{"compound": "SrCuScSe2S", "space_group": "Cmcm, no. 63", "system": "Zr_Sc defect, under the most favorable growth conditions for the defect", "method": "r2SCAN with HSE06 band edges", "remark": "further charges may be stable", "formation energy at the VBM for charge state +1 [eV]": -0.80, "formation energy at the VBM for charge state -1 [eV]": 2.66}
{"compound": "CuGaSeS", "space_group": "I212121, no. 24", "system": "Si_Ga defect, under the most favorable growth conditions for the defect", "method": "r2SCAN with HSE06 band edges", "formation energy at the VBM for charge state +1 [eV]": -0.20, "formation energy at the VBM for charge state 0 [eV]": 1.53, "formation energy at the VBM for charge state -1 [eV]": 3.49}
{"compound": "bulk Janus 3R-MoSeS", "system": "V_Mo defect, under the most favorable growth conditions for the defect", "method": "r2SCAN+rVV10 with HSE06 band edges", "remark": "further charges may be stable", "formation energy at the VBM for charge state +2 [eV]": 5.00, "formation energy at the VBM for charge state +1 [eV]": 4.56, "formation energy at the VBM for charge state 0 [eV]": 4.23, "formation energy at the VBM for charge state -1 [eV]": 4.58, "formation energy at the VBM for charge state -2 [eV]": 5.34, "formation energy at the VBM for charge state -3 [eV]": 6.49}
{"compound": "CsTeSe3", "space_group": "P21/c", "system": "Sb on Se's site, site 4e at 0.45 0.2 0.58, in the growth that favours it most", "method": "r2SCAN+rVV10 with HSE06 band edges", "formation energy at the VBM for charge state +1 [eV]": 1.23, "formation energy at the VBM for charge state 0 [eV]": 1.27, "formation energy at the VBM for charge state -1 [eV]": 1.53}
{"compound": "Li5La5Si4N12", "space_group": "P-4b2, no. 117", "system": "Si_Li defect, 2c site at fractional coordinates (0, 0.5, 0), growth optimized for forming this defect", "method": "r2SCAN with HSE06 band edges", "remark": "further charges may be stable", "formation energy at the VBM for charge state +3 [eV]": -5.56, "formation energy at the VBM for charge state +1 [eV]": 0.29}
{"compound": "CdBe2Se3", "space_group": "Fdd2", "system": "interstitial H, in the growth that favours it most", "method": "r2SCAN with HSE06 band edges", "formation energy at the VBM for charge state +1 [eV]": 0.83, "formation energy at the VBM for charge state -1 [eV]": 3.82}
{"compound": "Mg2Cd3Se5", "space_group": "I-4m2, no. 119", "system": "Li_Cd defect, site 4e, (x, y, z) = (0, 0, 0.2), μ limit with the lowest defect E_form", "method": "r2SCAN+rVV10 with HSE06 band edges", "remark": "further charges may be stable", "formation energy at the VBM for charge state +1 [eV]": 1.11, "formation energy at the VBM for charge state 0 [eV]": 1.08, "formation energy at the VBM for charge state -1 [eV]": 1.51}
{"compound": "Ag2SnTe2Se", "space_group": "Cmc21, no. 36", "system": "Se_Te defect, under the most favorable growth conditions for the defect", "method": "r2SCAN+rVV10 with HSE06 band edges", "formation energy at the VBM for charge state 0 [eV]": 0.05}
{"compound": "chalcopyrite AgGaSe2", "system": "Ag_i defect, under the most favorable growth conditions for the defect", "method": "r2SCAN with HSE06 band edges", "formation energy at the VBM for charge state +1 [eV]": 0.34, "formation energy at the VBM for charge state 0 [eV]": 1.73}
{"compound": "ScGa7N8", "space_group": "Cm, no. 8", "system": "H_i defect, under the most favorable growth conditions for the defect", "method": "r2SCAN with HSE06 band edges", "formation energy at the VBM for charge state +1 [eV]": -0.73, "formation energy at the VBM for charge state -1 [eV]": 5.19}
{"compound": "rock-salt SrSe", "space_group": "Fm-3m", "system": "Na on Sr's site, in the growth that favours it most", "method": "r2SCAN+rVV10 with HSE06 band edges", "remark": "further charges may be stable", "formation energy at the VBM for charge state +1 [eV]": 1.60, "formation energy at the VBM for charge state 0 [eV]": 1.00, "formation energy at the VBM for charge state -1 [eV]": 1.39}
{"compound": "Sb2S3", "space_group": "C2/m", "system": "Cl on S's site, site 4i at 0.43 0 0.15, in the growth that favours it most", "method": "r2SCAN+rVV10 with HSE06 band edges", "formation energy at the VBM for charge state +1 [eV]": -0.56, "formation energy at the VBM for charge state 0 [eV]": 1.01, "formation energy at the VBM for charge state -1 [eV]": 2.29}
{"compound": "AgScP2Se6", "space_group": "P-31c, no. 163", "system": "S_Se defect, under the most favorable growth conditions for the defect", "method": "r2SCAN+rVV10 with HSE06 band edges", "remark": "further charges may be stable", "formation energy at the VBM for charge state 0 [eV]": 0.04}
{"compound": "Ti2FePtSb2", "space_group": "I-42d, no. 122", "system": "H_i defect, under the most favorable growth conditions for the defect", "method": "r2SCAN with HSE06 band edges", "formation energy at the VBM for charge state +1 [eV]": 0.48, "formation energy at the VBM for charge state -1 [eV]": 2.93}
{"compound": "ZnBeTe2", "space_group": "Pmn21, no. 31", "system": "Be_Zn defect, under the most favorable growth conditions for the defect", "method": "r2SCAN+rVV10 with HSE06 band edges", "formation energy at the VBM for charge state 0 [eV]": -0.03}
{"compound": "Mg3P2", "space_group": "Ia-3", "system": "O on P's site, site 24d at 0.27 0 0.25, in the growth that favours it most", "method": "r2SCAN with HSE06 band edges", "formation energy at the VBM for charge state +1 [eV]": 0.55, "formation energy at the VBM for charge state 0 [eV]": 2.54, "formation energy at the VBM for charge state -1 [eV]": 4.78}
{"compound": "Y4N2S3", "space_group": "Pnnm, no. 58", "system": "H_i defect, under the most favorable growth conditions for the defect", "method": "r2SCAN with HSE06 band edges", "formation energy at the VBM for charge state +1 [eV]": -1.04, "formation energy at the VBM for charge state -1 [eV]": 2.78}
{"compound": "Ba3NF3", "space_group": "P21/m, no. 11", "system": "H_i defect, equilibrated with the crystal's decomposition phases", "method": "r2SCAN with HSE06 band edges", "formation energy at the VBM for charge state +1 [eV]": -1.22, "formation energy at the VBM for charge state -1 [eV]": 2.15}
{"compound": "alpha-PbO2-type GeO2", "space_group": "Pbcn", "system": "Ge vacancy, in the growth that favours it most", "method": "r2SCAN with HSE06 band edges", "remark": "further charges may be stable", "formation energy at the VBM for charge state +1 [eV]": 6.98, "formation energy at the VBM for charge state 0 [eV]": 8.59, "formation energy at the VBM for charge state -1 [eV]": 10.41, "formation energy at the VBM for charge state -2 [eV]": 12.54, "formation energy at the VBM for charge state -3 [eV]": 14.76, "formation energy at the VBM for charge state -4 [eV]": 17.71}
{"compound": "K4B10O15(OH)4", "space_group": "C2/c, no. 15", "system": "H_i defect, under the most favorable growth conditions for the defect", "method": "r2SCAN with HSE06 band edges", "formation energy at the VBM for charge state +1 [eV]": -2.27, "formation energy at the VBM for charge state -1 [eV]": 5.80}
{"compound": "SrCa3Te4", "space_group": "Cmmm, no. 65", "system": "N_Te defect, 4i site, fractional coordinates 0, 0.25, 0, growth regime where this defect forms most readily", "method": "r2SCAN+rVV10 with HSE06 band edges", "formation energy at the VBM for charge state +1 [eV]": 2.57, "formation energy at the VBM for charge state 0 [eV]": 2.87, "formation energy at the VBM for charge state -1 [eV]": 3.33}
{"compound": "Cu3In2GaSe6", "space_group": "C2, no. 5", "system": "V_Se defect, 4c site at fractional coordinates (0.23, 0.38, 0.49), growth optimized for forming this defect", "method": "r2SCAN with HSE06 band edges", "formation energy at the VBM for charge state 0 [eV]": 1.25, "formation energy at the VBM for charge state -1 [eV]": 2.69, "formation energy at the VBM for charge state -2 [eV]": 4.13}
{"compound": "Ag2HgSnTe3S", "space_group": "Cm", "system": "Sn vacancy, in the growth that favours it most", "method": "r2SCAN+rVV10 with HSE06 band edges", "formation energy at the VBM for charge state -4 [eV]": 4.84}
{"compound": "Al2GeSe", "space_group": "I-42d, no. 122", "system": "V_Ge defect, under the most favorable growth conditions for the defect", "method": "r2SCAN with HSE06 band edges", "remark": "further charges may be stable", "formation energy at the VBM for charge state -4 [eV]": 9.12}
{"compound": "BaCa2Si3O9", "space_group": "P-1, no. 2", "system": "La_Ca defect, 2i site, fractional coordinates 0.27, 0.22, 0.49, growth regime where this defect forms most readily", "method": "r2SCAN with HSE06 band edges", "remark": "further charges may be stable", "formation energy at the VBM for charge state +1 [eV]": -4.01, "formation energy at the VBM for charge state -1 [eV]": 7.59}
{"compound": "Sb4(P2Se6)3", "space_group": "P21/c, no. 14", "system": "S_Se defect, site 4e, (x, y, z) = (0.43, 0.14, 0.38), μ limit with the lowest defect E_form", "method": "r2SCAN+rVV10 with HSE06 band edges", "formation energy at the VBM for charge state 0 [eV]": -0.02}
{"compound": "Sr3WO6", "space_group": "P21/c", "system": "O vacancy, site 4e at 0.39 0.05 0.28, in the growth that favours it most", "method": "r2SCAN with HSE06 band edges", "remark": "further charges may be stable; From another starting structure this defect rearranged the whole cell, so a lower form exists, its energies are upper limits, and its levels may be wrong", "formation energy at the VBM for charge state +2 [eV]": -5.25, "formation energy at the VBM for charge state +1 [eV]": -1.74, "formation energy at the VBM for charge state 0 [eV]": 2.36}
{"compound": "α-SnS", "system": "In_Sn defect, under the most favorable growth conditions for the defect", "method": "r2SCAN+rVV10 with HSE06 band edges", "formation energy at the VBM for charge state +1 [eV]": 0.66, "formation energy at the VBM for charge state 0 [eV]": 0.80, "formation energy at the VBM for charge state -1 [eV]": 1.12}
{"compound": "BaCl2·H2O", "space_group": "Pnma", "system": "N on O's site, in the growth that favours it most", "method": "r2SCAN with HSE06 band edges", "formation energy at the VBM for charge state +1 [eV]": 1.50, "formation energy at the VBM for charge state 0 [eV]": 3.54, "formation energy at the VBM for charge state -1 [eV]": 6.53}
{"compound": "BaMgO2", "space_group": "P4/nmm, no. 129", "system": "V_Mg defect, under the most favorable growth conditions for the defect", "method": "r2SCAN with HSE06 band edges", "formation energy at the VBM for charge state +1 [eV]": 2.72, "formation energy at the VBM for charge state -1 [eV]": 3.67, "formation energy at the VBM for charge state -2 [eV]": 5.26}
{"compound": "Cs2Ni3S4", "space_group": "P63/mmc", "system": "O on S's site, site 4e at 0 0 0.15, in the growth that favours it most", "method": "r2SCAN+rVV10 with HSE06 band edges", "formation energy at the VBM for charge state +1 [eV]": 0.68, "formation energy at the VBM for charge state 0 [eV]": 0.78}
{"compound": "macedonite (PbTiO3)", "system": "Tl_Pb defect, under the most favorable growth conditions for the defect", "method": "r2SCAN with HSE06 band edges", "remark": "further charges may be stable", "formation energy at the VBM for charge state +1 [eV]": 0.26, "formation energy at the VBM for charge state -1 [eV]": 1.60}